Calculations on the reaction CF3C2H4SH → C3H4F3S* + H* (by S-H scission) on bare Mo(110) (1.12 nm² cell) with r2SCAN+rVV10 yield a dTS(S–H) of the bond cleaved in the reaction of 1.42 Å, a lower bound on the imaginary frequency of the transition state of 45 cm-1 and a ZPE contribution to the energy of the transition state measured from the separated reactants of -0.01 eV.